First-principles data

Q: What does PBEsol on HSE06 geometries give for the Li_Ga-Fe_Ga associate in monoclinic gallium oxide (charge -2, spin 5/2, on the Ga site with 6 O at a mean 2.00 Å and the Ga site with 6 O at a mean 2.00 Å, about C1 symmetry, nucleus: O with 2 Ga at 1.82 to 1.92 Å and 1 Fe at 2.03 Å, 2.03 Å from the atom with the most spin)?
A: The ¹⁷O isotropic hyperfine coupling constant is -13.3 MHz, the ¹⁷O dipolar hyperfine coupling T (A∥ = a_iso + 2T) is -2.21 MHz, the ¹⁷O quadrupolar coupling constant C_Q is 4.22 MHz and the ∫(ρ↑ − ρ↓) dV over the atom's Voronoi cell is 0.127 electrons.

Task: estimate the ωB97M-V/C-PCM//B3LYP-D4 result for the aqueous cleavage of the In-As bond of In(OH)2(H2O)-AsH2 (a cluster model of InAs) by HF (no further explicit waters, etchant at 1 mol/L, a path on which the metal first binds the new group) (remark: this method missed its lab check; the metal has fewer neighbors than in many solids, so may react far more easily than its film; the metal may hold too few waters; ωB97M-V's barriers on metals are below measured ones).
Answer: Gibbs free energy barrier at 25 °C (largest rise from the reactants or any preceding minimum, including off-path minima) 147.3 kJ/mol and lg(k/s⁻¹) per bond from Eyring theory at 25 °C and c(etchant) = 1 mol/L -13.0

Task: estimate the PBEsol on r2SCAN geometries result for palladium diffusing interstitially in Ta4N3 [I4/mmm, no. 139] (rock-salt (B1) derivative with ordered vacancies) (remark: not checked against measurements).
Answer: activation energy for migration within the (001) plane 4.36 eV, E_m (3D), upper bound 4.82 eV and solution energy at the highest saddle point, relative to bulk Pd 8.88 eV

Task: estimate the RPBE ΔSCF on r2SCAN+rVV10 geometries result for a C atom (bonded to 3 H and C) of intact adsorbed HNEtMe on clean Ru(0001) surface (0.99 nm⁻² coverage) (remark: not checked against measurements).
Answer: core-level C 1s binding-energy shift (relative to C bonded to 3 H and C in gaseous HNEtMe, after adding the adsorbate-free surface's work function) -1.01 eV

Task: estimate the rev-vdW-DF2 result for an ordered monolayer of the alkyne C12H5F17 (R-C≡CH → RCC* + ½ H2, R = 1H,1H,2H,2H-perfluorodecyl) on bare Ni(111) surface (remark: not checked against measurements; a small difference, which magnifies errors).
Answer: differential reaction energy per molecule from 2.40 to 2.75 molecules/nm² (negative = favorable) -3.0 eV and differential reaction energy per molecule from 2.75 to 3.21 molecules/nm² (negative = favorable) -2.6 eV

Task: estimate the r2SCAN molecular dynamics result for the recoil ejection of H2O from the surface of hydroxylated monoclinic HfO2(001), with 7.6 bridging OH per nm², then modified (added HCl: 5.7 per nm²) (recoil: 1.915 eV to whole H2O, direction: outward normal, surface attachment: 1 O-Hf bond, depth of group's O below highest atom: 1.14 Å, cell: 1.06 nm², temperature: 0 K, one trajectory) (remark: may be off, as the trajectory didn't conserve energy well).
Answer: peak restoring force on the H2O group 1.24 eV/Å, H2O rise at max. force 0.57 Å, angle between the H2O velocity and the surface normal at the moment of escape 29 deg, tangential translational energy of the H2O fragment as it breaks free of the surface 0.09 eV, rovibrational kinetic energy of H2O as it clears the surface 0.00 eV and slab kinetic energy at the moment of H2O escape 0.28 eV

Task: estimate the PBEsol on HSE06 geometries result for the H_i-Zn_Al associate in α-alumina [R-3c, no. 167] (+1 charge state, S = 1/2, symmetry close to C1).
Answer: total net spin on aluminum atoms -0.01 electrons, total net spin on hydrogen atoms 0.00 electrons, total net spin on oxygen atoms 0.98 electrons and total net spin on zinc atoms 0.03 electrons

Task: estimate the ωB97M-V/SMD//B3LYP-D4 result for the aqueous cleavage of the Ti-N bond of TiF3-NH2 (a cluster model of the oxidised surface of a nitride of Ti) by acid hydrolysis with H3O⁺ (3 further explicit waters, etchant at 1 mol/L, hydrolysis) (remark: this method missed its lab check; includes the metal's uptake of water; the metal may hold too few waters).
Answer: E_el(reactant complex) − E_el(separated reactants) -169.6 kJ/mol, electronic energy change from isolated reactants to the transition state for titanium–nitrogen bond cleavage -104.9 kJ/mol and electronic energy of the product complex relative to the isolated reactants -199.8 kJ/mol

Task: estimate the HSE06 (partly with r2SCAN force constants) + T-matrix result for H_O in bixbyite indium oxide (q = +1) (remark: not checked against measurements; the defect's scattering is probably a little low; a charged defect's resonance can depend on the cell's size; rough, as an atom is too loosely held to be harmonic).
Answer: first (lowest) phonon-scattering resonance frequency, from phase shifts, whether sharp or broad 2.1 THz

Q: What does RPBE give for lateral Cu diffusion within the coincidence-lattice interface of Rh(111) on Ti-terminated TiN(111) (lattices matched 16:13 by surface cells, in-plane rotation 13.9°, TiN lattice strained to fit by -0.4% and -0.4%) (remark: the same calculation in r2SCAN missed its lab check; an idealized interface; metastable, as the host can rebuild around the defect)?
A: The relative stability of the Cu_Rh–V_Rh pair (energy above the most stable Cu state there) is 1.32 eV.

Task: estimate the r²SCAN result for an N dangling bond (backed by two Si) with Se in place of the N near the interface of SiO2 on Si3N4 (depth in a-Si3N4 = 4.4 Å, relative to interface 1) (remark: one site in one model; one charge is only metastable; the glass itself may hold the carrier; the same calculation in HSE06 missed its lab check).
Answer: E_t − E_v (+2/+1), a-Si3N4 -0.05 eV

Q: What does TASK on r2SCAN geometries give for MgZnO2 (Pmc2₁) with Mo replacing 3.12% of the Mg atoms, a dopant density of 6.6×10²⁰ cm⁻³ (ordered alloy, periodic array of neutral dopants, at the undoped r2SCAN lattice, site symmetry 1, no spin-orbit coupling) (remark: the same calculation in HSE06 missed its lab check; another form is close in energy, and other methods may prefer it; the mass is rough, as the band is strongly mixed; dopant states pin the Fermi level, so the carrier count is an estimate)?
A: The optical m* for n-type carriers is 0.492 m_0 and the ħω_p is 1.03 eV.

Q: What does RPBE//rev-vdW-DF2 give for SiH4* dissociation into SiH3* and H* on Si-terminated NiSi2(111) with 9.5 preadsorbed Cl atoms per nm² (1.15 nm² of surface per periodic cell) (remark: not checked against measurements; the surface itself rearranges; the layer rearranges into a higher form than its reference, and a lower one may exist)?
A: The reaction energy for separately adsorbed reactants and products is 1.41 eV.

Task: estimate the optB86b-vdW on r2SCAN geometries result for vacancy-mediated migration of antimony in OsAl [Pm-3m, no. 221] (replacing osmium, with an osmium-site vacancy as its partner) (remark: not checked against measurements; an upper bound; activation energies built on it missed their lab check).
Answer: activation energy for migration in three dimensions 3.03 eV and maximum saddle-point energy of the dopant-moving jumps, with the lowest dopant–vacancy pair as zero 1.32 eV

Task: estimate the harmonic transition-state theory on r2SCAN+rVV10//rev-vdW-DF2 result for the step Mo(PF3)3* → Mo(PF3)2* + PF3* on the tetragonal polymorph of MoSi2, (110) facet, Mo/Si-terminated (remark: the same calculation in rev-vdW-DF2 missed its lab check on barriers; a ligand is bound by another atom than usual; no saddle, and the path may rise further).
Answer: log10(k_f/s⁻¹) at 200 °C 10.9, log10(k_f/s⁻¹) at 300 °C 11.5, log10(k_f/s⁻¹) at 400 °C 11.7 and log10(k_rev/s⁻¹) at 300 °C, per site at unit coverages 13.1

Q: What does r2SCAN ΔSCF on r2SCAN+rVV10 geometries give for a Cl atom (in Cl3Ta; bonded to Ta; accepting an H bond from N; Cl-Ta 2.39 Å; one of 2 alike) of the adsorbed product of the step N-TaCl4* + H → N-TaCl3* + HCl (earlier: TaCl5 binds at N-H and loses Cl as HCl) on θ-TaN(0001), with a full layer of NH in the places of the next N (1.12 nm⁻² coverage) (remark: not checked against measurements; an idealized termination; the program warned about the relaxation's electronic state; the slab is probably too thin, so it may be 0.4 eV off; the product may have lower forms)?
A: The ΔE_B(Cl 2p3/2) + Φ(adsorbate-free surface), relative to the average over 5 Cl bonded to Ta in gaseous TaCl5 is -5.07 eV, the initial-state part of the Cl 2p3/2 shift (relative to Cl bonded to Ta in gaseous TaCl5, a mean over 5 such atoms, after adding the adsorbate-free surface's work function) is -3.38 eV and the final-state (screening) part of the Cl 2p3/2 shift (relative to Cl bonded to Ta in gaseous TaCl5, a mean over 5 such atoms, after adding the adsorbate-free surface's work function) is -1.69 eV.

Task: estimate the r2SCAN+rVV10 result for the reaction C2H4(g) → C2H4* (addition to dangling bonds; one C atom bonds to each site) at two top atoms that face each other across a trough (bare Si and bare Si) on Si(110) surface with all other surface sites capped by H (cell cross-section 1.25 nm² parallel to the surface) (remark: one of the step's bonds has already formed).
Answer: ZPE(adsorbed state before reaction) − ZPE(separated reactants) 0.00 eV

Task: estimate the HSE06 on r2SCAN+rVV10 geometries result for 2H-MoS2 (P63/mmc) with As on 1.56% of the S sites (5.8×10²⁰ cm⁻³) (bulk layered crystal, periodic array of neutral dopants, at the undoped r2SCAN+rVV10 lattice, no spin-orbit coupling) (remark: this method missed its lab check).
Answer: computed band gap change of the undoped host at the same hole concentration in a jellium background -0.048 eV, optical effective mass of the undoped host with the same number of holes in a jellium background 0.764 m_0 and unscreened free-carrier plasma energy of the dopant-free host under p-type jellium doping to the same carrier concentration 1.02 eV

Task: estimate the HSE06 on r2SCAN geometries result for an In atom (bonded to 5 O; 3.49 Å from the defect) at interstitial H (charge -1; as H on metal; nearest metals Ga at 1.6 Å, In at 2.3 Å, In at 3.0 Å, Ga at 3.4 Å and In at 3.5 Å) in a-InGaO (In:Ga = 3:1) (remark: such values missed their lab check, which had only other elements; a learned potential made the glass; usually not the lowest form at this charge; includes a lasting rearrangement of the glass).
Answer: ¹¹⁵In quadrupolar coupling constant C_Q -268 MHz

Task: estimate the DD-r2SCAN result for the V_N-P_N associate in alpha-gallium nitride (total magnetic moment 1 μB for q = 0 and 0 μB for q = -1) (remark: such values missed their lab check).
Answer: vertical optical ionization energy, electron to the conduction band, initial charge state -1 1.30 eV and E_em for hole capture at q = -1 (vertical, if radiative) 2.39 eV

Q: What does HSE06 on r2SCAN geometries give for an O atom (bonded to 4 In; 3.76 Å from the defect) at an O vacancy (charge 0; the missing O was bonded to 3 In; nearest metals In at 1.7 Å, In at 2.1 Å, In at 2.5 Å, In at 3.1 Å and In at 3.1 Å) in amorphous In-Ga-Zn oxide (In:Ga:Zn = 4:1:1) (remark: such values missed their lab check; a learned potential made the glass; it may ionize in a larger cell)?
A: The ¹⁷O quadrupolar coupling constant C_Q is -2.83 MHz.

Task: estimate the HSE06 on r2SCAN geometries result for an O atom (bonded to 1 Ga and 2 Zn; 2.52 Å from the defect) at interstitial H (charge -1; as H on metal; nearest metals Ga at 1.6 Å, Zn at 2.2 Å, Ga at 2.5 Å, Zn at 2.9 Å and Zn at 3.0 Å) in amorphous Ga-Zn oxide (Ga:Zn = 1:1) (remark: such values missed their lab check; a learned potential made the glass; usually not the lowest form at this charge).
Answer: ¹⁷O quadrupolar coupling constant C_Q -3.76 MHz

Q: What does r²SCAN give for B3 (zinc blende) Al0.75Sc0.25N substitutionally doped with 8.33 cation% Ti and 8.33 anion% C (cell and ions relaxed to zero stress, single Al32Sc12Ti4C4N44 SQS cell) (remark: not checked against measurements)?
A: The total energy difference with respect to the wurtzite phase is 117.9 meV per formula unit.

Q: What does HSE06 at r2SCAN's lattice give for the F_i-Mg_Si associate in 4H-silicon carbide [P63mc, no. 186] (4H polytype, charge -1, C1 but nearly Cs symmetry, local vibrational mode: the highest of 6 found about its light atoms, mainly a stretch of C-F) (remark: the structure changed as it relaxed; further local modes may be missing)?
A: The harmonic frequency is 1092 cm^-1.

Q: What does r2SCAN on r2SCAN+rVV10 geometries give for one H2O molecule in amorphous phase of Hf2Si2O5N2 (at one supercell's bottleneck, with a closest H–O contact of 1.79 Å and its centre 1.18 Å from the nearest atom of the empty host) (remark: not checked against measurements; a learned potential made the glass; bonds of the glass change; for the intact gas, which may also react with the glass; the gas reacts beyond the saddle)?
A: The permeation barrier (highest point on the lowest-barrier path through the glass, relative to the free gas) is 2.43 eV and the energy barrier for diffusion along the easiest path through the glass (highest point minus lowest-energy site) is 3.05 eV.

Q: What does ωB97M-V without VV10//ωB97X-D3(BJ) give for gaseous Sc(OH)(OiPr)2 (name: hydroxodiisopropoxoscandium) (remark: not checked against measurements)?
A: The mean static electronic polarizability volume α′ is 18.4 Å^3.

Task: estimate the r2SCAN+rVV10 result for an unsupported (001) nanosheet comprising 6 cationic layers of m-ZrO2 (P21/c) (2 × 1 lateral supercell, no passivation, Sm_Zr ×2 and V_O ×1 per 54 Å² cell, dopants in the mid-slab layers) (remark: not checked against measurements; the doped film is only metastable).
Answer: average effective coordination number (ECN) of samarium atoms 6.9, mean distance from Sm to its bonded neighbours 2.373 Å, average Bader charge on the samarium atoms 2.16 e, min. Sm–Sm pair distance 4.92 Å, shortest Sm–vacancy distance d(Sm–V_O) 2.21 Å and change in bond vectors far from the dopant atoms (mean) 0.16 Å

Q: What does r2SCAN ΔSCF on HSE06 geometries give for a C atom (bonded to 1 C at 1.46 Å and 3 Si at 1.89 to 1.91 Å; bonded to the added C; 0.3 Å into the 4H-SiC from the interface) at interstitial C (charge -1; spin moment 1 μB; 1.1 Å into the amorphous SiO2 from the interface) in a stack of SiO2 on 4H-SiC(1-100) (remark: atoms' shifts narrowly missed their lab check; one small model of the interface; the mean of any spin-split line; includes a wider rearrangement of the stack; atoms move off their sites)?
A: The ΔE_B(C 1s) relative to the same atom in the defect-free system is -1.17 eV.

Q: What does RPBE//rev-vdW-DF2 give for SiHCl3 on TaSi2(10-12) with Si termination and an I precoverage of 6.5 per nm² (1.53 nm² of surface per periodic cell) (remark: the same calculation in rev-vdW-DF2 missed its lab check on clean surfaces; the surface itself rearranges; an adsorbed state may be short-lived; the search may have missed a lower arrangement of the layer)?
A: The chemisorption or physisorption energy (negative if bound) is 0.21 eV and the change in E_ads with respect to the pristine surface (positive = less strongly bound) is -0.02 eV.

Task: estimate the DLPNO-CCSD(T)/CBS//B3LYP-D4 plus ωB97M-V/SMD solvation result for the Si etch reaction in which HF2⁻(aq) accompanied by NH4⁺(aq) cleaves the Si-Si bond of the model cluster SiHF2-SiH3 (associative route in 1 M pre-associated etchant with 3 extra explicit solvent waters, an alternative to the lowest-lying route located) (remark: this method missed its lab check).
Answer: Gibbs free energy of activation ΔG‡ at 25 °C for the greatest climb from the reactants or any previously reached minimum 78.4 kJ/mol

Task: estimate the ωB97M-V//ωB97X-D3(BJ) result for the product complex of the gas-phase abstraction Rh(MeCp)(chd) + O → Rh(cyclo[CH2CHCHCHCHCH])(MeCp) + OH (triplet; chd: 1,3-cyclohexadiene) (remark: not checked against measurements).
Answer: 298 K enthalpy referenced to the isolated reactants -255.6 kJ/mol

Q: What does HSE06 give for Fe_Al in ordered Ga0.75Al0.25P [P-43m, no. 215] (ordered alloy) (remark: less sure for a partly filled d or f shell; this method missed its lab check)?
A: The acceptor ionization energy (-1/0) is 0.79 eV and the (-1/0) thermodynamic transition level below the conduction band edge is 1.50 eV.